Calculated properties

We ran RPBE//rev-vdW-DF2 on the reaction Al(hfac)(CH3)* → Al(CH3)* + hfac* on Al-terminated θ-CuAl2(001) (hfac: hexafluoroacetylacetonate) (remark: the saddle has no imaginary mode on a rigid slab; the barrier may be too low, as DFT didn't follow the whole path) and found that its forward activation barrier from the adsorbed reactant is 1.35 eV.
When CH2CH* → CH2* + CH* on Ni-terminated δ-Ni2Si(100) (b < a < c) is calculated with optB88-vdW//rev-vdW-DF2 (remark: the same calculation in rev-vdW-DF2 missed its lab check), the forward activation barrier from the adsorbed reactant is 1.39 eV.
We ran RPBE//rev-vdW-DF2 on the reaction Ti(CH3CH(CH3)O)4(NH2)* → Ti(CH3CH(CH3)O)4* + NH2* on N/Ti-terminated TiN(100) and found that its forward activation barrier from the adsorbed reactant is 0.93 eV.
We ran r²SCAN+rVV10//rev-vdW-DF2 on the reaction N2H4* → 2 NH2* on Mo(110) precovered with 1.7 PhEt per nm² (1.75 nm² cell, PhEt: ethylbenzene) (remark: the same calculation in rev-vdW-DF2 missed its lab check on clean surfaces' barriers; the search may have missed a lower arrangement of the layer) and found that its forward activation barrier from the adsorbed reactant is 0.38 eV and its ETS − E(separately adsorbed products) is 3.43 eV.
When SiHF* → SiF* + H* on Rh(211) is calculated with optB88-vdW//rev-vdW-DF2 (remark: the same calculation in rev-vdW-DF2 missed its lab check), the forward activation barrier from the adsorbed reactant is 0.14 eV.
We ran RPBE//rev-vdW-DF2 on the elementary step CHCO* + * → CH* + CO* on Ru(10-11) and found that its forward activation barrier from the adsorbed reactant is 0.18 eV.
When the reaction Al(C2H5)2(Cp)* → Al(C2H5)(Cp)* + C2H5* on Al-terminated RuAl(100) is calculated with optB88-vdW//rev-vdW-DF2 (remark: the same calculation in rev-vdW-DF2 missed its lab check), the forward activation barrier from the adsorbed reactant is 0.83 eV and the transition-state energy relative to the gas-phase reactant is -1.04 eV.
When the elementary step *BCl → *B + *Cl on Cu(111) is calculated with RPBE//rev-vdW-DF2, the forward activation barrier from the adsorbed reactant is 1.87 eV.
When CH3N(ads) → CH3(ads) + N(ads) on Si-terminated PtSi(011) (axes b < a < c) is calculated with RPBE//rev-vdW-DF2 (remark: the surface itself rearranges), the forward activation barrier from the adsorbed reactant is 2.37 eV.
We ran r²SCAN+rVV10//rev-vdW-DF2 on the reaction HCl* → Cl* + H* on Al/Sc-terminated Al3Sc(111) precovered with 8.6 Cl per nm² (in-plane cell area 1.16 nm²) (remark: the same calculation in rev-vdW-DF2 missed its lab check on clean surfaces' barriers) and found that its forward activation barrier from the adsorbed reactant is 0.28 eV, its ETS − E(separately adsorbed products) is 1.87 eV and its transition-state energy relative to the gas-phase reactant is 0.06 eV.
When SiHCl2(a) → SiCl2(a) + H(a) on the Si-terminated (112) face of the tetragonal polymorph of WSi2 is calculated with RPBE//rev-vdW-DF2, the forward activation barrier from the adsorbed reactant is 0.63 eV.
We ran r²SCAN+rVV10//rev-vdW-DF2 on the reaction HF* → F* + H* on Mo/Si-terminated tetragonal MoSi2(110) (remark: the same calculation in rev-vdW-DF2 missed its lab check) and found that its forward activation barrier from the adsorbed reactant is 0.45 eV and its transition-state energy relative to the gas-phase reactant is -0.01 eV.
We ran optB88-vdW//rev-vdW-DF2 on the reaction Ta((CH3)3CNH)(NH2)* → Ta((CH3)3CNH)(NH)* + H* on N-terminated ε-TaN(10-11) (remark: the same calculation in rev-vdW-DF2 missed its lab check) and found that its forward activation barrier from the adsorbed reactant is 1.08 eV.
We ran rev-vdW-DF2 on the reaction Ni(C2H5)Cl* → NiCl* + C2H5* on Al/Ni-terminated NiAl(110) (remark: this method missed its lab check) and found that its forward activation barrier from the adsorbed reactant is 0.65 eV.
When the dissociation of adsorbed HCHO into adsorbed CH2 and O on the Al/Ir-terminated IrAl(110) surface is calculated with rev-vdW-DF2 (remark: this method missed its lab check), the forward activation barrier from the adsorbed reactant is 0.46 eV and the transition-state energy relative to the gas-phase reactant is -0.90 eV.
We ran r²SCAN+rVV10//rev-vdW-DF2 on CH2NH(ads) → CH2N(ads) + H(ads) on Si-terminated IrSi(011) (axes b < a < c) (remark: the same calculation in rev-vdW-DF2 missed its lab check) and found that its forward activation barrier from the adsorbed reactant is 1.14 eV and its transition-state energy relative to the gas-phase reactant is -0.84 eV.
When NH2* → NH* + H* on Co(0001) is calculated with rev-vdW-DF2 (remark: this method missed its lab check), the forward activation barrier from the adsorbed reactant is 0.68 eV.
When the transfer of one hydrogen atom from adsorbed CH2NCH to the Mo/N-terminated β-Mo2N(001) surface to leave adsorbed CH2NC is calculated with r²SCAN+rVV10//rev-vdW-DF2 (remark: the same calculation in rev-vdW-DF2 missed its lab check; the program warned about an electronic state), the forward activation barrier from the adsorbed reactant is 0.56 eV.
When splitting of chemisorbed SiBr3N(CH3)2 into adsorbed SiBr2N(CH3)2 and a bromine adatom on Si-terminated NbSi2(10-12) is calculated with optB88-vdW//rev-vdW-DF2 (remark: the same calculation in rev-vdW-DF2 missed its lab check), the forward activation barrier from the adsorbed reactant is 0.46 eV and the transition-state energy relative to the gas-phase reactant is -0.40 eV.
We ran RPBE//rev-vdW-DF2 on the reaction CH3OH* → CH3O* + H* on Si-terminated C49-TiSi2(021) (axes a < c < b) and found that its forward activation barrier from the adsorbed reactant is 0.69 eV and its transition-state energy relative to the gas-phase reactant is 0.63 eV.
We ran optB88-vdW//rev-vdW-DF2 on CH3NH2* → CH2NH2* + H* on Ir(111) (remark: the same calculation in rev-vdW-DF2 missed its lab check) and found that its forward activation barrier from the adsorbed reactant is 1.01 eV and its transition-state energy relative to the gas-phase reactant is -0.52 eV.
We ran RPBE//rev-vdW-DF2 on the reaction Rh(CH2CHCH2)2* → Rh(CH2CHCH2)* + CH2CHCH2* on Si-terminated MnP-type RhSi(011) (axes b < a < c) and found that its forward activation barrier from the adsorbed reactant is 0.38 eV.
When the dissociation of adsorbed Al(C2H5)2Cl into adsorbed Al(C2H5)2 and Cl on the Al/Co-terminated CoAl(110) surface is calculated with RPBE//rev-vdW-DF2 (remark: the top lies below the separated reactants or products), the forward activation barrier from the adsorbed reactant is -0.13 eV and the transition-state energy relative to the gas-phase reactant is -0.53 eV.
We ran r²SCAN+rVV10//rev-vdW-DF2 on splitting of chemisorbed MoF4 into adsorbed MoF3 and a fluorine adatom on Si-terminated Mo5Si3(110) (remark: the same calculation in rev-vdW-DF2 missed its lab check; the saddle is mainly another motion than the bond's breaking; further bonds break past the saddle) and found that its forward activation barrier from the adsorbed reactant is 0.06 eV.
When Al(CH3)ClF* → AlClF* + CH3* on Al-terminated Al3Ta(110) is calculated with r²SCAN+rVV10//rev-vdW-DF2 (remark: the same calculation in rev-vdW-DF2 missed its lab check), the forward activation barrier from the adsorbed reactant is 0.93 eV and the transition-state energy relative to the gas-phase reactant is -1.33 eV.
We ran rev-vdW-DF2 on the reaction AlCpI* → Al(Cp)* + I* on Al/Rh-terminated RhAl(110) (remark: this method missed its lab check; the barrier may be far too high, as the path may not begin at the reactant's lowest pose) and found that its forward activation barrier from the adsorbed reactant is 0.50 eV.
When the reaction Al(CH3)ClI* → Al(CH3)I* + Cl* on Al-terminated γ-TiAl(110) is calculated with RPBE//rev-vdW-DF2, the forward activation barrier from the adsorbed reactant is 0.20 eV and the transition-state energy relative to the gas-phase reactant is -0.78 eV.
We ran RPBE//rev-vdW-DF2 on the reaction Ti(cyclo[CCHCHCHCH])* → Ti* + cyclo[CCHCHCHCH]* on Si-terminated TiSi(210) (axes b < c < a) and found that its forward activation barrier from the adsorbed reactant is 1.77 eV.
When the reaction Co(iPr-amd)2* → Co(iPr-amd)* + iPr-amd* on Co/Si-terminated CoSi(100) (iPr-amd: N,N'-diisopropylacetamidinate) is calculated with r²SCAN+rVV10//rev-vdW-DF2 (remark: the same calculation in rev-vdW-DF2 missed its lab check; the energy of spin polarization is rev-vdW-DF2's; close to its periodic image, so may depend on the cell's size; may be off by tenths of an eV, from the treatment of spin; may be bound too weakly, as this method favours another spin; the barrier may be far too high, as the path may not begin at the reactant's lowest pose; only an estimate, as no saddle converged; the slab's lower magnetic state isn't used), the forward activation barrier from the adsorbed reactant is 1.55 eV.
When splitting of chemisorbed AlH(CH3)Cl into adsorbed AlH(CH3) and a chlorine adatom on Al-terminated Al3Ti(110) is calculated with rev-vdW-DF2 (remark: this method missed its lab check; the top lies below the separated reactants or products), the forward activation barrier from the adsorbed reactant is 0.21 eV and the transition-state energy relative to the gas-phase reactant is -1.58 eV.
When decomposition of adsorbed CH2NH to adsorbed CH2 and adsorbed NH on Hf/N-terminated HfN(100) is calculated with rev-vdW-DF2 (remark: this method missed its lab check; the program warned about an electronic state), the forward activation barrier from the adsorbed reactant is 1.33 eV and the transition-state energy relative to the gas-phase reactant is -0.65 eV.
We ran r²SCAN+rVV10//rev-vdW-DF2 on the reaction NH3* → NH2* + H* on Ni/Si-terminated NiSi(010) (axes b < a < c) (remark: the same calculation in rev-vdW-DF2 missed its lab check) and found that its forward activation barrier from the adsorbed reactant is 0.62 eV and its transition-state energy relative to the gas-phase reactant is -0.69 eV.